Computed values

The (11-20) surface plane of Cd4S3Te [#160] (10.6 Å thin film) was studied in hybrid DFT (HSE06), where its ionization energy equals 5.89 eV. The (10-10) surface plane of YAgAl [#189] (18.6 Å thin film) was studied in r²SCAN+SOC (remark: doubtful: it includes the strain energy of another functional's geometry), where its surface energy equals 1.37 J/m2. Within r²SCAN+SOC, the (100) surface of TaWN [P4/nmm] (6.1 Å film) is found to have a surface energy of 3.59 J/m2. Mg4ZnCd3S8 [#1] was studied in PET-OMat-S (machine-learned potential), where its bulk modulus equals 55 GPa. The (001) surface plane of VAu8 [#139] (4.0 Å thin film) was studied in DFT (PBEsol) (remark: not the ground state), where its net moment equals 0.32 μB/atom. Within mBEEF, Ca2Pd4Ga3Sb [#115] is found to have a density of states within about 0.4 eV of the Fermi level of 0.430 states/eV per atom. The (010) surface plane of barium zincate [#33] (3.7 Å thin film) was studied in r²SCAN+D3(BJ), where its ionization energy equals 3.67 eV. The point defect V_O⁰ (4-fold site) in AgPd2AuO4 [#10] (supercell of 24 atoms) was studied in SCAN0 (remark: doubtful), where its calculated widest gap near the Fermi level equals 0.789 eV.